Calculated properties

According to r²SCAN+rVV10, C9H13NOS2 (space group #11) has a C46 of -0.6 GPa.

At the r²SCAN+U level, HfV2O6 (space group C2/m) shows a C11 of 115 GPa, a C12 of 25.7 GPa, a C13 of 87.4 GPa, a C22 of 208 GPa, a C23 of 100 GPa and a C33 of 183 GPa.

At the r²SCAN+rVV10 level, In3Te4 (space group #166) shows a C11 of 76.7 GPa, a C12 of 29.3 GPa, a C13 of 19.3 GPa, a C33 of 38.3 GPa, a C44 of 12.0 GPa and a C14 of 1.5 GPa.

At the r2SCAN level, Sc6Sb5Se (space group #12) shows a C11 of 128 GPa, a C12 of 38.7 GPa, a C13 of 50.0 GPa, a C22 of 129 GPa, a C23 of 50.4 GPa and a C33 of 116 GPa.

At the r2SCAN level, Ga2CoBa (space group #63) shows a C44 of 19.6 GPa, a C55 of 39.0 GPa and a C66 of 16.7 GPa.

At the r2SCAN level, NbTa2O6 (space group #136) shows a C11 of 339 GPa, a C12 of 250 GPa, a C13 of 156 GPa, a C33 of 421 GPa, a C44 of 101 GPa and a C66 of 268 GPa.

At the r2SCAN level, In4Ti2Hf3 (space group #12) shows a C44 of 72.8 GPa, a C55 of 44.1 GPa, a C66 of 85.2 GPa, a C15 of 12.2 GPa, a C25 of -17.3 GPa and a C35 of 7.7 GPa.

At the r²SCAN+U level, CrWO3 (space group P21/c) shows a C44 of 81.3 GPa, a C55 of 52.6 GPa, a C66 of 99.5 GPa, a C15 of 41.3 GPa, a C25 of -5.7 GPa and a C35 of -22.6 GPa.

At the r²SCAN+rVV10 level, C14H12N2O6Zn (space group #15) shows a C44 of 7.7 GPa, a C55 of 8.7 GPa, a C66 of 19.9 GPa, a C15 of -4.5 GPa, a C25 of -5.8 GPa and a C35 of 4.1 GPa.

According to r²SCAN+rVV10, K3NdP2S8 (space group P21/c) has a C44 of 6.5 GPa, a C55 of 12.2 GPa, a C66 of 6.2 GPa, a C15 of 7.8 GPa, a C25 of -1.8 GPa and a C35 of 7.1 GPa.

At the r2SCAN level, Pd3RuAs2 (space group #72) shows a C44 of 6.9 GPa, a C55 of 30.0 GPa and a C66 of 18.5 GPa.

According to r²SCAN+rVV10, SrSn2Cl6·5H2O (space group #15) has a C44 of 10.5 GPa, a C55 of 9.5 GPa, a C66 of 10.0 GPa, a C15 of 3.5 GPa, a C25 of 0.9 GPa and a C35 of -0.2 GPa.

At the r2SCAN level, Ga2Mg6Ba (space group #123) shows a C11 of 84.2 GPa, a C12 of 7.7 GPa, a C13 of 32.6 GPa, a C33 of 45.4 GPa, a C44 of 40.4 GPa and a C66 of 27.4 GPa.

At the r2SCAN level, RhTeS (space group #198) shows a C11 of 205 GPa, a C12 of 63.4 GPa and a C44 of 44.2 GPa.

At the r2SCAN level, Ga4AgPt3Sr2 (space group #115) shows a C11 of 132 GPa, a C12 of 62.0 GPa, a C13 of 90.6 GPa, a C33 of 123 GPa, a C44 of 32.4 GPa and a C66 of 12.4 GPa.

According to r2SCAN, Ag5Hf (space group #12) has a C46 of -8.5 GPa.

At the r2SCAN level, Zr2SbP (space group #194) shows a C11 of 185 GPa, a C12 of 75.1 GPa, a C13 of 90.4 GPa, a C33 of 207 GPa and a C44 of 112 GPa.

At the r²SCAN+rVV10 level, C7H15ClN2O4 (space group P1) shows a C24 of -1.0 GPa, a C25 of -1.5 GPa, a C26 of -0.1 GPa, a C34 of -5.4 GPa, a C35 of 0.9 GPa and a C36 of -1.3 GPa.

According to r²SCAN+U+rVV10, CrI2 (space group Cmc21) has a C44 of 6.3 GPa, a C55 of 6.3 GPa and a C66 of 11.2 GPa.

According to r2SCAN, Sc2C (space group #63) (remark: elastically unstable) has a C11 of 205 GPa, a C12 of 21.1 GPa, a C13 of 37.3 GPa, a C22 of 101 GPa, a C23 of 52.2 GPa and a C33 of 191 GPa.

At the r2SCAN level, BaLaZrN3 (space group P21/m) shows a C44 of 57.1 GPa, a C55 of 49.1 GPa, a C66 of 43.3 GPa, a C15 of -1.8 GPa, a C25 of 3.3 GPa and a C35 of 8.1 GPa.

At the r²SCAN+rVV10 level, C6H15ClN2S (space group #2) shows a C24 of -1.4 GPa, a C25 of -0.3 GPa, a C26 of 0.4 GPa, a C34 of 3.3 GPa, a C35 of 1.2 GPa and a C36 of -0.8 GPa.

At the r2SCAN level, In2TeO6 (space group #58) shows a C44 of 67.3 GPa, a C55 of 48.3 GPa and a C66 of 48.8 GPa.

According to r2SCAN, Ga4PtRhSr2 (space group #38) has a C11 of 94.0 GPa, a C12 of 75.7 GPa, a C13 of 34.6 GPa, a C22 of 129 GPa, a C23 of 33.1 GPa and a C33 of 81.2 GPa.

According to r²SCAN+rVV10, CuP4S3I (space group Cmce) has a C44 of 9.1 GPa, a C55 of 11.9 GPa and a C66 of 15.5 GPa.

According to r2SCAN, Pt5PdSc4 (space group #12) has a C11 of 166 GPa, a C12 of 123 GPa, a C13 of 97.5 GPa, a C22 of 233 GPa, a C23 of 134 GPa and a C33 of 250 GPa.

According to r²SCAN+U, SnNiZnF6 (space group #149) has a C11 of 122 GPa, a C12 of 73.6 GPa, a C13 of 64.7 GPa, a C33 of 82.8 GPa, a C44 of 31.8 GPa and a C15 of 11.0 GPa.

According to r2SCAN, LaMnInS3 (space group Pnma) has a C44 of 18.8 GPa, a C55 of 24.0 GPa and a C66 of 28.9 GPa.

At the r²SCAN+rVV10 level, AuO (space group #12) shows a C46 of -0.9 GPa.

At the r2SCAN level, NbLaO4 (space group #88) (remark: elastically unstable) shows a C16 of -39.4 GPa.

According to r2SCAN, Ga3RhMg3 (space group #12) has a C11 of 124 GPa, a C12 of 51.3 GPa, a C13 of 56.5 GPa, a C22 of 55.7 GPa, a C23 of 59.1 GPa and a C33 of 105 GPa.

At the r2SCAN level, Y2CoSi2 (space group C2/m) shows a C46 of 4.3 GPa.